Simulation summary

The recoil ejection of Mo from the surface of (110) surface of molybdenum, initially bare, with 21.5 hydrogen atoms added per square nanometer (kick along the outward normal to Mo, 10 Mo-Mo and 4 Mo-H bonds to the surface, 1.17 Å below the highest atom, 0.84 nm² cell at 0 K) was studied in r2SCAN+rVV10 on r2SCAN geometries (remark: the same calculation in r2SCAN missed its lab check on differences between elements' cohesive energies), where its frozen-geometry removal energy E_rem of neutral Mo equals 9.66 eV. Within rev-vdW-DF2, the band of the symmetric N-H stretch of weakly hydrogen-bonded NH2 bonded to Hf and Si (one mode per cell) at the reacting site after the step N-H* + HfBr4 → N-HfBr3* + HBr on β-Si3N4(0001) with 6.0 NH2 and 6.0 NH per nm² (1.5 nm² cell) (remark: the product may have lower forms) is found to have a mean bond distance of the stretching bonds of 1.026 Å.